First-principles data

Formula, Space group, System, Method, ¹³C Fermi contact term a [MHz], b(¹³C) (where A∥ = a + 2b) [MHz], Spin density integrated over the atom's Voronoi cell [electrons]
3C-silicon carbide, "F-43m, No. 216", "defect pair of silicon-site phosphorus and a vacant silicon site, 3C polytype, charge -1, spin 1, about Cs symmetry, nucleus: C with 3 Si at 1.82 to 1.83 Å, with the most spin, mean of 2 alike", DD-PBE0 on HSE06 geometries, 61.7, 23.2, 0.530
cubic diamond (carbon), -, "substitutional zinc dopant, charge 0, spin 1, about C2v symmetry, nucleus: C with 4 C at 1.53 to 1.55 Å, 2.34 Å from the atom with the most spin, mean of 6 alike", PBEsol on HSE06 geometries, 11.2, 2.49, 0.037